CH3CH2I adsorbed on Mo(110) with an I precoverage of 5.3 nm⁻² (cell cross-section 1.12 nm^2) was studied in rev-vdW-DF2, where its shortest I–Mo bond length between adsorbate and surface equals 2.79 Å, its r_max(C–H), adsorbate-internal bonds equals 1.10 Å, its intramolecular C–C bond length of the adsorbed species equals 1.51 Å and its d(C–I) in the adsorbate equals 2.24 Å.